- CaHgO₂ (R3̄m): r²SCAN+rVV10 energy of formation -2.0 eV/atom
- Li₄AuN (Pmma): r2SCAN meta-GGA energy of formation -0.4 eV/atom